Ni6Sn2Si (space group P-62m) / r2SCAN / CIE 1976 lightness 80 / redness (a*) 0.00 / yellowness (b*) 7 / chroma in the CIE L*a*b* colour space 7
HfPtCuAl (space group F-43m) / r2SCAN / CIE 1976 lightness 72 / redness (a*) 10 / yellowness (b*) 5 / chroma in the CIE L*a*b* colour space 11
Pt2RhTe6 (space group C2/m) / r2SCAN+rVV10 / CIE 1976 lightness 75 / redness (a*) -1 / yellowness (b*) 1 / chroma in the CIE L*a*b* colour space 2
Ti6MoIr5 (space group Cmmm) / r2SCAN / CIE 1976 lightness 81 / redness (a*) -3 / yellowness (b*) 2 / chroma in the CIE L*a*b* colour space 3
Ca2Zn3 (space group Cmcm) / r2SCAN / CIE 1976 lightness 88 / redness (a*) 1 / yellowness (b*) 4 / chroma in the CIE L*a*b* colour space 4
LaMgCd2 (space group Fm-3m) / r2SCAN / CIE 1976 lightness 81 / redness (a*) 4 / yellowness (b*) -2 / chroma in the CIE L*a*b* colour space 5
Ta6NbAl (space group Cmmm) / r2SCAN / CIE 1976 lightness 81 / redness (a*) 0.00 / yellowness (b*) 8 / chroma in the CIE L*a*b* colour space 8
TaNbWMo3 (space group P21/m) / r2SCAN / CIE 1976 lightness 81 / redness (a*) 2 / yellowness (b*) 0.00 / chroma in the CIE L*a*b* colour space 2
Hf2Rh3Zn2 (space group C2/m) / r2SCAN / CIE 1976 lightness 75 / redness (a*) 0.00 / yellowness (b*) 7 / chroma in the CIE L*a*b* colour space 7
La2Rh2Al3 (space group C2/m) / r2SCAN / CIE 1976 lightness 78 / redness (a*) 1 / yellowness (b*) 3 / chroma in the CIE L*a*b* colour space 3
CaZn2Sn2 (space group P2_1/m) / r2SCAN / CIE 1976 lightness 80 / redness (a*) -1 / yellowness (b*) -5 / chroma in the CIE L*a*b* colour space 5
BaAu9Zn3 (space group C2/m) / r2SCAN / CIE 1976 lightness 88 / redness (a*) -2 / yellowness (b*) 8 / chroma in the CIE L*a*b* colour space 8